Computed values

Compound, Space group, Method, Bulk modulus [GPa]
Sn2Hg2Ag4Se7S, Pm, SevenNet-0 (machine-learned potential), 40
TaMoRu5Co, I4mm, SevenNet-0 (machine-learned potential), 260
HgBa2O2Br2, C2/m, MACE-MPA-0+D3(BJ) (machine-learned potential), 34
CsAgO, I4/mmm, PBEsol, 25
AlGaPdRu, F-43m, HSE06, 201
Si3GeS8, I-42m, rev-vdW-DF2, 35
Lu5LaN6, C2/m, PET-MAD-S 1.6 (machine-learned potential), 155
Cu3Ti3Ta, P6mm, EAM (force field), 115